DFT results

Dy2TiO5 [Pnma], at 300 K
functional: DFT (r2SCAN)
median free path (heat carriers): 74 nm
median speed (heat carriers): 2.9 km/s
median lifetime (heat carriers): 23 ps

SrAu2Te2 [P-3m1], at 300 K
functional: r2SCAN+rVV10
median free path (heat carriers): 10 nm
median speed (heat carriers): 1.2 km/s
median lifetime (heat carriers): 7.0 ps

ZnSc₂S₄ [Fd-3m], at 600 kelvin
functional: DFT (r2SCAN)
median free path (heat carriers): 57 nm
median speed (heat carriers): 3.1 km/s
median lifetime (heat carriers): 19 ps

La6TeO12 [R-3], at 300 K
functional: DFT (r2SCAN)
median free path (heat carriers): 39 nm
median speed (heat carriers): 2.7 km/s
median lifetime (heat carriers): 16 ps